Al1 Re2 in I4/mmm, no. 139; DFT-r2SCAN; bulk modulus 275 GPa